First-principles data

AgIn2F7 (space group R-3m), -2.25% uniaxial strain along [0001] by PBEsol -> strain energy 2.430 meV atom⁻¹, uniaxial stress σ (positive in tension) -2.544 GPa
monoclinic Cd5 Hg1 S3 Te3 (space group Cm), biaxially strained by +0.8% in the (001) plane by LAK -> average electron effective mass 0.11 m0